DFT results

Calculations on an O atom (bonded to 1 In, 1 Ga and 1 Zn; 3.83 Å from the defect) at an O vacancy holding two H (charge +2; as one H on metal and a hydroxyl; the missing O was bonded to 2 In and 2 Zn; nearest metals In at 2.0 Å, In at 2.2 Å, Zn at 2.2 Å, Zn at 2.3 Å and Ga at 3.4 Å) in a-InGaZnO4 at a low density of 5.24 g/cm³ with DFT (r2SCAN) (remark: not checked against measurements; a learned potential made the glass; without the cell's charged background, about 0.2 eV higher per unit of positive charge; with the core hole its sign may differ) yield an initial-state ΔBE(O 1s) vs. the O mean in the defect-free film of 0.37 eV and an O 1s binding energy shift without final-state effects, relative to the same atom in the absence of the defect of 0.07 eV.